## clean (100) face of TiN versus amorphous Si$_3$N$_4$ carrying 4.3 NH$_2$ and 4.3 NH groups per square nanometer, initial uptake of tris(acetylacetonato)rhodium with no inhibitor, precursor at 10 Pa
transition-state theory on r2SCAN+rVV10 (no better than guessing on published processes) results
remark: this method missed its lab check on sticking probabilities; first steps on ideal surfaces, not a film's selectivity; one patch of a glass that a learned potential made; the slab has a lower form; this approach missed its lab check on selectivity; uptake on Si3N4 may be too low; uptake on TiN(100) may be too high
log10 of the uptake rate on TiN(100) over that on Si$_3$N$_4$ at 150 °C: 15.3
log10 of the uptake rate on TiN(100) over that on Si$_3$N$_4$ at 250 °C: 13.4
log10 of the uptake rate on TiN(100) over that on Si$_3$N$_4$ at 350 °C: 12.3